DFT results

S substituting for Sb in SbAs3Te6 (space group P21/m) (1 in 4) was studied in r²SCAN+D3(BJ), where its a equals 12.06 Å, its cell parameter along the b axis equals 4.062 Å, its length of lattice vector c equals 13.26 Å, its average distance from the impurity site to the 3 nearest atoms equals 2.642 Å and its volume change per atom equals -0.550 %.

Within r2SCAN, a substitutional indium impurity at the tin site (InSn) in ScPt<sub>9</sub>Sn<sub>2</sub> (space group P4/mmm, #123) (1 in 4) is found to have an a of 4.005 Å, a length of lattice vector c of 12.04 Å, an average distance from the impurity site to the 12 nearest atoms of 2.844 Å and a volume change per atom of -0.138 %.

A substitutional titanium impurity at the zirconium site (TiZr) (site 2 of 3) in Zr<sub>2</sub>S<sub>3</sub> (space group P-31c, #163) (1 in 16) was studied in r2SCAN, where its a equals 6.264 Å, its length of lattice vector c equals 12.26 Å, its average distance from the impurity site to the 6 nearest atoms equals 2.494 Å and its volume change per atom equals -1.247 %.

Within r2SCAN, Ca substituting for Na in Na2HgSe2 (space group I4/mmm) (1 in 10) is found to have an a of 4.208 Å, a length of lattice vector c of 16.38 Å, an average distance from the impurity site to the 5 nearest atoms of 2.936 Å and a volume change per atom of -1.081 %.

Within HSE06, Cu2ZrS3 (space group C2/m) is found to have an a of 18.43 Å, a cell parameter along the b axis of 3.765 Å, a length of lattice vector c of 6.678 Å, a calculated density of 4.530 g/cm3, a mean nearest-neighbour (NN) spacing of 2.302 Å and a cell angle beta (conventional cell) of 95.48 degrees.

A substitutional erbium impurity at the strontium site (ErSr) in strontium metasilicate (space group Pm-3m, #221) (25% Er) was studied in PBEsol, where its a equals 3.658 Å, its average distance from the impurity site to the 12 nearest atoms equals 2.561 Å and its volume change per atom equals 0.534 %.

molybdenum digermanide (space group P6<sub>2</sub>22, #180) was studied in r2SCAN, where its a equals 4.806 Å, its length of lattice vector c equals 6.764 Å, its calculated density equals 8.882 g/cm3, its mean nearest-neighbour (NN) spacing equals 2.647 Å and its minimum distance between any two atoms equals 2.647 Å. Experimentally, MoGe2 (β, MoSi2 type, I4/mmm) has a density of 8.91 g/cm³ (X-ray).

Within r2SCAN, a substitutional antimony impurity at the arsenic site (SbAs) (next to 4 In) in In<sub>3</sub>GaPAs<sub>3</sub> (space group P1, #1) (1 in 12) is found to have an a of 4.222 Å, a cell parameter along the b axis of 7.315 Å, a length of lattice vector c of 7.320 Å, an average distance from the impurity site to the 4 nearest atoms of 2.752 Å and a volume change per atom of 1.416 %.